Calculated properties

Within DFT-r2SCAN, Bi8PdRh3 in C2/m (remark: doubtful) is found to have a density of electronic states g(E) within roughly 0.4 eV on either side of the Fermi level of 0.394 states/eV per atom.
Within vdW-DF-C09, TiNiCuAl in F-43m (+0.5% biaxial strain in the (001) plane) is found to have a density of electronic states g(E) within roughly 0.2 eV on either side of the Fermi level of 0.510 states/eV per atom, a mean carrier speed at the Fermi energy of 3.133 10⁵ m/s, an E$_{strain}$ of 0.360 meV atom⁻¹ and an average in-plane stress (tensile positive) of 0.870 GPa.
trigonal LaGa$_{3}$Al$_{2}$ in No. 164 was studied in DFT-PBEsol (remark: doubtful: two programs disagree under PBEsol), where its isotropically averaged Drude plasma energy equals 4.811 eV, its intraband plasma frequency ω$_{p}$ (E ∥ c) equals 2.739 eV and its c-axis resistivity scaling figure of merit (ρ$_{0λ}$) equals 46.85 10⁻¹⁶ Ω m².
Within DFT-r2SCAN, monoclinic ZnGaAlS$_{2}$O$_{2}$ in No. 5 (under biaxial strain of +2% in the (001) plane, other dimensions fixed) is found to have an E$_{strain}$ of 7.730 meV atom⁻¹ and an average in-plane stress (tensile positive) of 3.574 GPa.
Within DFT-r2SCAN, Co2PdSn4 in R-3m (+2.25% biaxial strain in the (0001) plane, other dimensions held) is found to have an average nearest-neighbor distance of 2.646 Å, a shortest Pd–neighbor distance in the first coordination shell of 2.690 Å and a longest Pd bond length in the first coordination shell of 2.809 Å.
Within TM, rhombohedral Pd$_{6}$TeSe$_{3}$ in No. 146 is found to have a ΔE$_{f}$ of -0.3 eV/atom.
Ni2Cu2Sn in I4mm was studied in MACE-MPA-0 (machine-learned potential), where its ΔE$_{f}$ equals 0.1 eV/atom.
Within DFT (LDA), triclinic C$_{6}$H$_{4}$ClNO$_{2}$ in No. 1 (pressurized to 1 GPa) is found to have a theoretical E$_{g}$ of 3.0 eV.
orthorhombic IrPTe in No. 31 was studied in HSEsol, where its theoretical E$_{g}$ equals 0.9 eV.
Cd2Mg2SeTe3 in P3m1 was studied in PET-OMat-S (machine-learned potential), where its ΔE$_{f}$ equals -0.7 eV/atom.
monoclinic Cu$_{2}$ZnGeSeS$_{3}$ in No. 8 was studied in DFT-r2SCAN, where its ΔE$_{f}$ equals -0.5 eV/atom.
Within DFT-r2SCAN, tetragonal Ca$_{2}$TeF$_{2}$ in No. 139 (keeping the Sr$_{2}$TeF$_{2}$ lattice) is found to have an average nearest-neighbor distance of 2.670 Å and an average nearest-neighbor distance at the 4-coordinate Ca site of 2.444 Å.
triclinic Ag$_{2}$HPS$_{4}$ in No. 1 was studied in PET-MAD-S 1.6 (machine-learned potential), where its frequency of the lowest Γ-point optical mode (negative values denote imaginary frequencies) equals 42.72 cm⁻¹.
Within optB88-vdW, CdHg2ZnS4 in I-42m (remark: without LO-TO splitting) is found to have an ω$_{max}$(Γ) of 311 cm⁻¹.
Within rSCAN, tetragonal MgLaZn$_{2}$Cd in No. 119 (keeping the MgLaZn$_{2}$In lattice) is found to have a density of electronic states g(E) within roughly 0.2 eV on either side of the Fermi level of 0.793 states/eV per atom.
Within DFT-r2SCAN, tetragonal cadmium gallate in No. 111 (+2.4% (001) biaxial strain) is found to have an ε(0) of 7.